1. polar o-Hf0.5Zr0.5O2 co-doped on the cation sublattice with La (6.25%) and Ta (6.25%), (001) film at -2% biaxial strain, one quasi-random Hf14Zr14La2Ta2O64 cell, uniform polarization reversal through the tetragonal structure: DFT (LDA) (remark: not checked against measurements) barrier height for polarization switching 32.2 meV per formula unit, total energy change on polarization reversal with the dopant configuration frozen -8.5 meV per formula unit, spontaneous polarization Ps (half the switched charge along c) 57.6 μC cm⁻²
2. polar orthorhombic (Pca21) HfO2 with Lu on 6.25% of the cation sites and compensating vacancies on 1.56% of the O sites, (001) film at -2% biaxial strain, one quasi-random Hf30Lu2O63 cell, lowest unconstrained path found for polarization reversal in 32 formula units: DFT-PBEsol (remark: not checked against measurements; the path passes a structure below both polar states) barrier height for polarization switching 27.6 meV per formula unit
3. cerium-doped HfO2 in the polar Pca2_1 phase, Ce on 6.25% of cation sites, (001) film at +1% biaxial strain, one quasi-random Hf30Ce2O64 cell, lowest unconstrained path found for polarization reversal in 32 formula units: HSE06 on r2SCAN+rVV10 geometries (remark: not checked against measurements; its saddle is one of uniform reversal) barrier height for polarization switching 22.7 meV per formula unit
4. wurtzite GaN with Mg on 16.7% of the cation sites and Hf on 16.7% of the cation sites, (0001) film at 0% biaxial strain, one quasi-random Ga32Mg8Hf8N48 cell, lowest unconstrained path found for polarization reversal in 48 formula units: DFT-PBEsol (remark: not checked against measurements) barrier height for polarization switching 83.3 meV per formula unit
5. polar Pca2₁ Hf0.5Zr0.5O2 containing Gd on 6.25% of cation sites together with compensating O-site vacancies on 1.56% of O sites, (001) film at +2% biaxial strain, one quasi-random Hf15Zr15Gd2O63 cell, uniform polarization reversal with oxygen crossing the cation planes, through Pbcm: HSE06 on r2SCAN+rVV10 geometries (remark: not checked against measurements) barrier height for polarization switching 185.7 meV per formula unit
6. Cr-substituted wurtzite GaN (25% cation-site substitution), stress-free, one quasi-random Ga36Cr12N48 cell, uniform polarization reversal through the layered hexagonal structure: r2SCAN+rVV10 (remark: not checked against measurements; a structure has almost no gap, so the k-mesh may be too coarse; an electronic state is unsure) barrier height for polarization switching 270.7 meV per formula unit, total energy change on polarization reversal with the dopant configuration frozen 2.1 meV per formula unit
7. wurtzite-type AlN with calcium substituted on 4.17% and germanium on 4.17% of the cation sites, stress-free, one quasi-random Al44Ca2Ge2N48 cell, lowest unconstrained path found for polarization reversal in 48 formula units: r2SCAN+rVV10 (remark: not checked against measurements) barrier height for polarization switching 87.9 meV per formula unit
8. polar o-Hf0.5Zr0.5O2 co-doped on the cation sublattice with Ge (3.12%) and Ti (3.12%), stress-free, one quasi-random Hf15Zr15GeTiO64 cell, uniform polarization reversal with the polar and spacer layers swapping roles: DFT-PBEsol (remark: not checked against measurements; another path to the same state is lower) barrier height for polarization switching 64.2 meV per formula unit
9. polar o-Hf0.5Zr0.5O2 co-doped on the cation sublattice with Si (3.12%) and Ce (3.12%), stress-free, one quasi-random Hf15Zr15SiCeO64 cell, lowest unconstrained path found for polarization reversal in 32 formula units: r2SCAN+rVV10 (remark: not checked against measurements) barrier height for polarization switching 16.4 meV per formula unit
10. polar orthorhombic (Pca21) HfO2 with Sr on 6.25% of the cation sites and compensating vacancies on 3.12% of the O sites, (001) film at +2% biaxial strain, one quasi-random Hf30Sr2O62 cell, lowest unconstrained path found for polarization reversal in 32 formula units: HSE06 on r2SCAN+rVV10 geometries (remark: not checked against measurements; the path passes a structure below both polar states) barrier height for polarization switching 29.5 meV per formula unit
11. polar orthorhombic Hf0.5Zr0.5O2 (Pca2₁) with N on 3.12% of anion sites, charge-compensated by vacancies on 1.56% of O sites, (111) film at -2% biaxial strain, one quasi-random Hf16Zr16O61N2 cell, uniform polarization reversal with the polar and spacer layers swapping roles: r2SCAN+rVV10 (remark: not checked against measurements) barrier height for polarization switching 61.1 meV per formula unit, total energy change on polarization reversal with the dopant configuration frozen 40.0 meV per formula unit, spontaneous polarization Ps (half the switched charge along c) 54.7 μC cm⁻², Ps (⊥ film plane) 32.6 μC cm⁻²
12. polar Pca2₁ HfO2 containing Er on 6.25% of cation sites together with compensating O-site vacancies on 1.56% of O sites, (111) film at +2% biaxial strain, one quasi-random Hf30Er2O63 cell, uniform polarization reversal with the polar and spacer layers swapping roles: DFT-r2SCAN (remark: not checked against measurements; another path to the same state is lower) barrier height for polarization switching 49.2 meV per formula unit